## TiPdZnAl (F-43m, cubic)
r2SCAN results
wavelength of the dip in R(λ): 520 nm
reflectance at the local minimum of the reflection spectrum: 38 %

## Ca2AgIn3 (Pmm2)
r2SCAN results
wavelength of the dip in R(λ): 490 nm
reflectance at the local minimum of the reflection spectrum: 50 %

## Th2IrI2 (C2/m, monoclinic)
r2SCAN+rVV10 results
wavelength of the dip in R(λ): 560 nm
reflectance at the local minimum of the reflection spectrum: 25 %

## YAu2ZnAl2 (P-3m1)
r2SCAN results
wavelength of the dip in R(λ): 480 nm
reflectance at the local minimum of the reflection spectrum: 48 %

## Sc5NS4 (I4/m, tetragonal)
r2SCAN results
wavelength of the dip in R(λ): 420 nm
reflectance at the local minimum of the reflection spectrum: 9 %

## Ta2SnB (P63/mmc)
r2SCAN results
wavelength of the dip in R(λ): 520 nm
reflectance at the local minimum of the reflection spectrum: 40 %

## SrMg2Au2Ga2 (R-3m)
r2SCAN results
wavelength of the dip in R(λ): 520 nm
reflectance at the local minimum of the reflection spectrum: 42 %

## FeZn2Ga (I4/mmm, tetragonal)
r2SCAN results
wavelength of the dip in R(λ): 700 nm
reflectance at the local minimum of the reflection spectrum: 54 %

## YRu2Ga2B (P4/mmm, tetragonal)
r2SCAN results
wavelength of the dip in R(λ): 480 nm
reflectance at the local minimum of the reflection spectrum: 37 %

## Sc4NiPd (F-43m, cubic)
r2SCAN results
wavelength of the dip in R(λ): 630 nm
reflectance at the local minimum of the reflection spectrum: 53 %

## Mg2In2Sn (C2/c, monoclinic)
r2SCAN results
wavelength of the dip in R(λ): 410 nm
reflectance at the local minimum of the reflection spectrum: 70 %

## Cu3Al (Pmmm, orthorhombic)
r2SCAN results
wavelength of the dip in R(λ): 520 nm
reflectance at the local minimum of the reflection spectrum: 48 %